With LDA, we obtain for the orthorhombic TiNbSi4 (110) surface [F222, orthorhombic] (d_slab = 8.3 Å) (remark: doubtful: it includes the strain energy of another functional's geometry) a specific surface energy of 2.74 J m⁻².
Calculations on the rhombohedral InAlPSb (11-20) surface [R3m, rhombohedral] (d_slab = 8.5 Å) with PBEsol+D3(BJ) (remark: doubtful: it includes the strain energy of another functional's geometry) yield a specific surface energy of 0.88 J m⁻².
With PBEsol, we obtain for the vacancy-ordered double perovskite Cs2HfCl6 (111) surface (d_slab = 5.9 Å) an ionization potential of 6.85 eV.
With vdW-DF-cx, we obtain for an atomically thin sheet of trigonal HfTe2 [P-3m1, trigonal] (4L) a vacuum work function of 4.89 eV.
With r2SCAN, we obtain for a neutral Sb vacancy defect in orthorhombic FeSbO4 [F222, orthorhombic] (36-atom supercell, referenced to the pure elements) (remark: doubtful) a formation enthalpy of 9.48 eV.
Calculations on the cubic Rb2SbBr6 (111) surface [Fm-3m, cubic] (d_slab = 6.1 Å) with PBEsol yield an average nearest-neighbor distance of 2.867 Å, a distance between the top and bottom atomic planes of the slab of 3.058 Å and a minimum nearest-neighbour distance of 2.689 Å.
With PBEsol, we obtain for the B20 PdAl (001) surface (d_slab = 4.9 Å) a vacuum work function of 4.65 eV.
With PBEsol, we obtain for the rutile-type IrO2 (001) surface (d_slab = 4.7 Å) a specific surface energy of 2.92 J m⁻².
Calculations on Br replacing O in α-PtO2 [P-3m1, trigonal] (substituted fraction x = 1/18) with MACE-MPA-0+D3(BJ) (machine-learned potential) yield a substitutional energy of 1.46 eV.
With PBEsol, we obtain for the Au (111) surface (d_slab = 16.5 Å) an average nearest-neighbor distance of 2.901 Å, a distance between the top and bottom atomic planes of the slab of 14.24 Å and a minimum nearest-neighbour distance of 2.899 Å.
Calculations on the (11-20) surface of Be3ZnS2Se2 [R3m] (9.0 Å film) with PBEsol yield an ionization potential of 5.76 eV.
Calculations on the orthorhombic CuBiSCl2 (100) surface [Cmcm, orthorhombic] (d_slab = 6.0 Å) with PBE yield an average nearest-neighbor distance of 2.423 Å, a distance between the top and bottom atomic planes of the slab of 6.385 Å and a minimum nearest-neighbour distance of 2.222 Å.
With r2SCAN, we obtain for a (110) film of KHg2 (about 11 Å thick, with Zn for the outermost Hg) (remark: doubtful) an electronic density of states near the Fermi level (within about 0.2 eV) of 0.454 states/eV per atom.
Calculations on PbSn3O4 [P4mm] with PBE+D3(BJ) yield an a of 3.879 Å and a c of 9.672 Å.
Calculations on a neutral Ta-on-Co antisite in TaNbCo4 [F-43m] (24-atom cell) with LAK yield an electronic density of states near the Fermi level (within about 0.4 eV) of 0.818 states/eV per atom, a spin polarization ratio near the Fermi energy of -11.00 % and a maximum spin magnetic moment on a single atom of 1.718 μB.
Calculations on a neutral S vacancy defect (site 2 of 8) in trigonal TaWMo2S8 [P3m1, trigonal] (36-atom supercell, referenced to the pure elements) with SevenNet-0 (machine-learned potential) (remark: doubtful: it includes the strain energy of another functional's geometry) yield a formation enthalpy of 2.54 eV.
Calculations on the orthorhombic In2AlN3 (100) surface [Cmc2_1, orthorhombic] (d_slab = 15.4 Å) with PET-MAD-S 1.6 (machine-learned potential) yield a specific surface energy of 1.63 J m⁻².
With SevenNet-l3i5 (machine-learned potential), we obtain for orthorhombic Th2CeO6 [Immm, orthorhombic] a formation energy of -3.75 eV/atom.
Calculations on the monoclinic InSc2BN4 (010) surface [Cm, monoclinic] (d_slab = 5.2 Å) with HSEsol (remark: doubtful: the cells may differ in a second way, such as a distortion that only some of them made, so their differences needn't come from the stated change) yield an ionization potential of 4.57 eV.
With PBE, we obtain for neutral Si on the Ge site in tetragonal GeSi2N4 [I-42d, tetragonal] (28-atom host supercell) a mean outward displacement of first-shell atoms from the defect site of -0.095 Å and a max. displacement of host atoms of 0.096 Å.
Calculations on an atomically thin sheet of rhombohedral InGaS2 [R3m, rhombohedral] (1 monolayer) with revPBE+D3(BJ) yield a theoretical E_g of 2.05 eV.
With r2SCAN, we obtain for the zinc-blende SiGe (110) surface (slab thickness 9.8 Å, H-passivated) an ionization potential of 4.67 eV.
Calculations on the orthorhombic LaNiZnSi (100) surface [Cmmm, orthorhombic] (d_slab = 4.2 Å) with MACE-MPA-0 (machine-learned potential) yield a specific surface energy of 1.06 J m⁻².
With PBE+D3(BJ), we obtain for a neutral Se vacancy defect (site 2 of 4) in hexagonal WMo2VSe8 [P-6m2, hexagonal] (36-atom host supercell) an electronic density of states near the Fermi level (within about 0.4 eV) of 0.215 states/eV per atom, a spin polarization ratio near the Fermi energy of -3.26 %, a net spin magnetization integrated over the cell of 0.850 μB and a maximum spin magnetic moment on a single atom of 0.246 μB.
Calculations on trigonal Ga6Al12P3Si2As13 [P3, trigonal] (dopants on mutually distant sites) with LDA (remark: doubtful: the moment doesn't fit the electron count, so bands are partly filled on this k-mesh) yield a theoretical maximum gap around the Fermi energy of 0.736 eV and a theoretical E_gap (HOMO-LUMO) of 0.000 eV.
With PBE, we obtain for a neutral Hg vacancy defect in tetragonal Hg2STe [P-4m2, tetragonal] (-0.5% biaxial strain in the (001) plane, 32-atom supercell) a mean outward displacement of first-shell atoms from the defect site of -0.194 Å and a max. displacement of host atoms of 0.394 Å.
With PBEsol, we obtain for the rock-salt ScBi (001) surface [Fm-3m, cubic] (d_slab = 14.9 Å) a specific surface energy of 0.59 J m⁻².
With SevenNet-0 (machine-learned potential), we obtain for orthorhombic Ti2TaPd3Si3 [Amm2, orthorhombic] a volume per atom of 15.1 A^3/atom.
Calculations on L12 NiPt3 [Pm-3m, cubic] with r2SCAN yield an electronic density of states near the Fermi level (within about 0.4 eV) of 1.193 states/eV per atom, a spin polarization ratio near the Fermi energy of -42.43 % and a maximum spin magnetic moment on a single atom of 0.991 μB.
With r²SCAN+D3(BJ)-ATM, we obtain for a neutral Ca vacancy in CaF2 [Fm-3m] (24-atom cell) a net spin magnetization integrated over the cell of 2 μB and a maximum spin magnetic moment on a single atom of 0.199 μB.
Calculations on a neutral Cu interstitial in Ga2NP [P3m1] (36-atom cell) with PBEsol yield an electronic density of states near the Fermi level (within about 0.4 eV) of 0.082 states/eV per atom.
With SevenNet-l3i5 (machine-learned potential), we obtain for N replacing O (site 1 of 2) in tetragonal HfZrSi2O8 [I-4, tetragonal] (substituted fraction x = 1/16) a substitutional energy of 4.94 eV.